First-principles data

Ca₃BN₃ (P4/mmm, tetragonal), (1 1 0) slab, film thickness 7.6 Å by optB88-vdW -> E_vac − E_VBM 2.8 eV
Ga₃NAs₂ (Imm2, orthorhombic), (1 0 0) slab, film thickness 3.8 Å by r2SCAN meta-GGA -> E_vac − E_VBM 5.7 eV
SnGeSSe (R3m, rhombohedral), (112̄0) slab, film thickness 6.0 Å by HSE06@PBE -> E_vac − E_VBM 5.3 eV
hafnium titanate (I4̄m2, tetragonal), (1 0 0) slab, film thickness 3.9 Å by GGA-PBE -> E_vac − E_VBM 7.2 eV
Sc₂TiSiO₇ (Cm, monoclinic), (0 1 0) slab, film thickness 13.0 Å by GGA-PBEsol -> E_vac − E_VBM 6.3 eV
HfZr2Se6, S substituting for Se in a sheet, 1 in 24 by RPBE -> E_vac − E_VBM 5.3 eV
AlBN₂, (112̄0)-oriented slab, ~7 Å thick, outermost N replaced by Sb by HSE06@PBE -> E_vac − E_VBM 5.4 eV
Be2PI (R3m), sheet, 3 layers by r²SCAN+D3(BJ)-ATM (remark: doubtful) -> E_vac − E_VBM 5.3 eV
magnesium zinc oxide MgZnO₂ (P3m1, trigonal), (112̄0) slab, film thickness 9.9 Å by HSE06@PBE -> E_vac − E_VBM 7.3 eV
Sb4SeTe5 (Cm), (010) surface, 4.2 Å film by GGA-PBE -> E_vac − E_VBM 5.0 eV
Si3CGe2 (P3m1), (11-20) surface, 3.6 Å film by GGA-PBEsol -> E_vac − E_VBM 4.9 eV
indium gallium aluminum antimonide InGaAl₂Sb₄ (Cm, monoclinic), (0 1 0) slab, film thickness 11.0 Å by GGA-PBEsol -> E_vac − E_VBM 4.7 eV
beta-trisilicon tetranitride, (0001) slab, film thickness 7.3 Å by PBE+D3(BJ) -> E_vac − E_VBM 5.9 eV
thortveitite-type indium pyrosilicate, (1 1 0) slab, film thickness 10.3 Å by PBE+D3(BJ) -> E_vac − E_VBM 7.4 eV
Ga2TeSe (R3m), sheet, 2 layers by PBEsol+D3 (remark: doubtful) -> E_vac − E_VBM 4.6 eV
InGaSeTe, free-standing 2D crystal by WC (remark: doubtful) -> E_vac − E_VBM 5.1 eV
beta-gallium sesquioxide, (1 0 0) slab, film thickness 6.1 Å by GGA-PBE -> E_vac − E_VBM 7.1 eV
LiSbSe₂ (P2₁/m, monoclinic), (0 1 0) slab, film thickness 14.4 Å by GGA-PBE -> E_vac − E_VBM 4.9 eV
Bi₃SbTe₆, free-standing 2D crystal by GGA-PBEsol -> E_vac − E_VBM 5.2 eV
SnBiSbTe4 (R3m), sheet, 1 layer by PBE+rVV10L (remark: doubtful) -> E_vac − E_VBM 5.0 eV
mercury zinc selenide HgZnSe₂ (P3m1, trigonal), (112̄0) slab, film thickness 6.2 Å by GGA-PBE -> E_vac − E_VBM 5.7 eV
4H-Ge (P63/mmc), (0001) surface, 6.7 Å film, hydrogen-capped by GGA-PBE -> E_vac − E_VBM 4.6 eV
monoclinic zirconium(IV) oxide, (0 0 1) slab, film thickness 10.4 Å by DFT-LDA -> E_vac − E_VBM 7.4 eV
In4AlSb5 (Cm), (010) surface, 6.9 Å film by r2SCAN meta-GGA -> E_vac − E_VBM 4.9 eV
SnGeBr₂I₂ (P2/m, monoclinic), free-standing 2D crystal, layer number N = 1 by r²SCAN+rVV10 -> E_vac − E_VBM 6.0 eV
α-quartz silicon(IV) oxide, (0001) slab, film thickness 9.1 Å by PW91 -> E_vac − E_VBM 8.4 eV; vs measured: SiO2 (amorphous): ionisation energy 9.4 eV
GeSiN₂O (P2₁, monoclinic), (0 0 1) slab, film thickness 9.6 Å by WC -> E_vac − E_VBM 6.4 eV
TlSbSn2O6 (Amm2), (010) surface, 5.8 Å film by optB88-vdW -> E_vac − E_VBM 5.6 eV
zinc-blende carborundum, (1 1 0) slab, 4.6 Å film with H-terminated surfaces by GGA-PBE -> E_vac − E_VBM 5.3 eV
1T-PtSSe, free-standing 2D crystal, 3L by vdW-DF-C09 (remark: doubtful) -> E_vac − E_VBM 4.5 eV
Eu-Mg-Bi compound EuMg₂Bi₂ (P3̄m1, trigonal), (0001) slab, film thickness 7.6 Å by r²SCAN+D4 -> E_vac − E_VBM 3.0 eV
Al2SeS (R3m), sheet, 1 layer by DFT-LDA -> E_vac − E_VBM 6.2 eV